Calculated properties

formula	method	remark	density d [g/cm^3]
amorphous Sb33Se67	r2SCAN+rVV10	a learned potential made the glass	5.11
amorphous Si65La18Ti11Zr6 oxide	r2SCAN+rVV10	a learned potential made the glass	3.39